First-principles data

1. monoclinic CsLi₂Cl₂I [P2₁/m]: r²SCAN minimum optical phonon frequency ω_min at the Γ point (imaginary modes negative) 27.57 cm-1, direction-averaged optical dielectric constant 2.569, zero-frequency electronic refractive index (directional average) 1.603
2. cubic AlPt₃: r²SCAN (remark: without LO-TO splitting) highest phonon wavenumber at q = 0 (without LO–TO splitting) 214 cm-1
3. tetragonal YCuInGa₄ [P4/mmm]: GGA-PBEsol minimum optical phonon frequency ω_min at the Γ point (imaginary modes negative) 75.84 cm-1
4. anatase-type SnO₂: GGA-PBEsol highest zone-center phonon frequency of the computed cell 723.4 cm-1
5. orthorhombic MgLaMn₂Al [F222]: AM05 net spin moment 0.38 μ_B/atom
6. hexagonal Zr₃C₂Si [P6₃/mmc]: vdW-DF2 density of electronic states g(E) within roughly 0.4 eV on either side of the Fermi level 0.319 states/eV per atom
7. NdTeSe2O [P4/nmm]: PBEsol+SOC density of electronic states g(E) within roughly 0.2 eV on either side of the Fermi level 1.161 states/eV per atom, largest on-site spin moment 2.786 Bohr magnetons, maximum absolute m_orb over all atomic sites 2.176 Bohr magnetons
8. tetragonal ZrZnGa₂ [P4/mmm]: GGA-PBEsol bulk modulus K 114 GPa